- Sr2ZrRuO6 (C2/m), +2% uniaxial strain along [100]: GGA-PBE net spin moment 0.20 μB per atom